formula & method & Si-C bond length of the adsorbed species [Å] & maximum C-C bond length within the adsorbate [Å] \\
\hline
cyclo[CH(SiH2)CHCHCHCH] adsorbed on Si-terminated Mo3Si(110) & rev-vdW-DF2 & 1.95 & 1.53 \\